Computed values

| compound | space group | functional | result |
|---|---|---|---|
| In2Ge3Br8 | C2/m, #12 | r2SCAN+rVV10 | principal component of the electric field gradient at the indium site -3.07 ×10²¹ V/m²; In quadrupolar asymmetry parameter ηQ 0.05; modulus of the indium nuclear quadrupole coupling e²Qq/h 57.4 MHz; highest nuclear quadrupole resonance frequency of indium 9.56 MHz |
| RbHgBrCl2 | Cmcm, #63 | r2SCAN+rVV10 | principal component of the electric field gradient at the rubidium site 2.64 ×10²¹ V/m²; Rb quadrupolar asymmetry parameter ηQ 0.37; modulus of the rubidium nuclear quadrupole coupling e²Qq/h 8.52 MHz; highest nuclear quadrupole resonance frequency of rubidium 4.35 MHz; principal component of the electric field gradient at the bromine site -19.4 ×10²¹ V/m²; Br quadrupolar asymmetry parameter ηQ 0.02 |
| Ba2Al2Ge2P | C2/m | r2SCAN meta-GGA | principal component of the electric field gradient at the barium site 8.97 ×10²¹ V/m²; Ba quadrupolar asymmetry parameter ηQ 0.06; modulus of the barium nuclear quadrupole coupling e²Qq/h 51.2 MHz; highest nuclear quadrupole resonance frequency of barium 25.6 MHz; principal component of the electric field gradient at the aluminum site 0.40 ×10²¹ V/m²; Al quadrupolar asymmetry parameter ηQ 0.03 |
| BaCu8As4 | I4/m | r2SCAN meta-GGA | principal component of the electric field gradient at the barium site 4.82 ×10²¹ V/m²; Ba quadrupolar asymmetry parameter ηQ 0.00; modulus of the barium nuclear quadrupole coupling e²Qq/h 27.5 MHz; highest nuclear quadrupole resonance frequency of barium 13.8 MHz; principal component of the electric field gradient at the arsenic site -3.88 ×10²¹ V/m²; As quadrupolar asymmetry parameter ηQ 0.37 |
| Pd4SbP | Cmc21, #36 | r2SCAN meta-GGA | principal component of the electric field gradient at the antimony site -7.30 ×10²¹ V/m²; Sb quadrupolar asymmetry parameter ηQ 0.03; modulus of the antimony nuclear quadrupole coupling e²Qq/h 95.8 MHz; highest nuclear quadrupole resonance frequency of antimony 28.7 MHz; principal component of the electric field gradient at the phosphorus site -2.48 ×10²¹ V/m²; P quadrupolar asymmetry parameter ηQ 0.71 |
| FeRh4AgGa2 | P4/mmm, #123 | r2SCAN meta-GGA | principal component of the electric field gradient at the iron site -1.04 ×10²¹ V/m²; Fe quadrupolar asymmetry parameter ηQ 0.00; principal component of the electric field gradient at the rhodium site -3.14 ×10²¹ V/m²; Rh quadrupolar asymmetry parameter ηQ 0.31; principal component of the electric field gradient at the silver site -0.05 ×10²¹ V/m²; Ag quadrupolar asymmetry parameter ηQ 0.00 |
| Na2CuAuBr6 | P1 | r2SCAN+rVV10 | principal component of the electric field gradient at the copper site -3.94 ×10²¹ V/m²; Cu quadrupolar asymmetry parameter ηQ 0.63; modulus of the copper nuclear quadrupole coupling e²Qq/h 21.0 MHz; highest nuclear quadrupole resonance frequency of copper 11.2 MHz |
| LaMg6Cu2 | P4/mmm | r2SCAN meta-GGA | principal component of the electric field gradient at the lanthanum site 6.68 ×10²¹ V/m²; La quadrupolar asymmetry parameter ηQ 0.00; modulus of the lanthanum nuclear quadrupole coupling e²Qq/h 33.3 MHz; highest nuclear quadrupole resonance frequency of lanthanum 7.13 MHz; principal component of the electric field gradient at the copper site -1.92 ×10²¹ V/m²; Cu quadrupolar asymmetry parameter ηQ 0.00 |
| CsHIBr | Pm, #6 | r2SCAN+rVV10 | principal component of the electric field gradient at the bromine site 36.7 ×10²¹ V/m²; Br quadrupolar asymmetry parameter ηQ 0.08; modulus of the bromine nuclear quadrupole coupling e²Qq/h 274 MHz; highest nuclear quadrupole resonance frequency of bromine 137 MHz |
| La2TaIr4Si3 | P-4m2 | r2SCAN meta-GGA | principal component of the electric field gradient at the lanthanum site 7.61 ×10²¹ V/m²; La quadrupolar asymmetry parameter ηQ 0.31; modulus of the lanthanum nuclear quadrupole coupling e²Qq/h 37.9 MHz; highest nuclear quadrupole resonance frequency of lanthanum 8.05 MHz; principal component of the electric field gradient at the tantalum site 12.4 ×10²¹ V/m²; Ta quadrupolar asymmetry parameter ηQ 0.00 |
| La2WC2 | P42/mnm | r2SCAN meta-GGA | principal component of the electric field gradient at the lanthanum site -17.9 ×10²¹ V/m²; La quadrupolar asymmetry parameter ηQ 0.46; modulus of the lanthanum nuclear quadrupole coupling e²Qq/h 89.0 MHz; highest nuclear quadrupole resonance frequency of lanthanum 18.7 MHz; principal component of the electric field gradient at the tungsten site -22.6 ×10²¹ V/m²; W quadrupolar asymmetry parameter ηQ 0.56 |
| SrMn3(PO4)3 | Imma, #74 | r2SCAN+U | principal component of the electric field gradient at the strontium site 3.73 ×10²¹ V/m²; Sr quadrupolar asymmetry parameter ηQ 0.70; modulus of the strontium nuclear quadrupole coupling e²Qq/h 27.5 MHz; highest nuclear quadrupole resonance frequency of strontium 4.40 MHz |
| ScPd6Al5 | Cmmm | r2SCAN meta-GGA | principal component of the electric field gradient at the scandium site 0.60 ×10²¹ V/m²; Sc quadrupolar asymmetry parameter ηQ 0.85; modulus of the scandium nuclear quadrupole coupling e²Qq/h 3.21 MHz; highest nuclear quadrupole resonance frequency of scandium 0.635 MHz |
| YBe2B4O8(BO3) | Pna21 | r2SCAN meta-GGA | principal component of the electric field gradient at the yttrium site -7.98 ×10²¹ V/m²; Y quadrupolar asymmetry parameter ηQ 0.87 |
| SrAgAsO4 | Cmcm, #63 | r2SCAN meta-GGA | principal component of the electric field gradient at the silver site -10.1 ×10²¹ V/m²; Ag quadrupolar asymmetry parameter ηQ 0.53; principal component of the electric field gradient at the strontium site 2.65 ×10²¹ V/m²; Sr quadrupolar asymmetry parameter ηQ 0.75; modulus of the strontium nuclear quadrupole coupling e²Qq/h 19.6 MHz; highest nuclear quadrupole resonance frequency of strontium 3.10 MHz |
| Rh2Zn5 | Pbam, #55 | r2SCAN meta-GGA | principal component of the electric field gradient at the rhodium site 3.30 ×10²¹ V/m²; Rh quadrupolar asymmetry parameter ηQ 0.60 |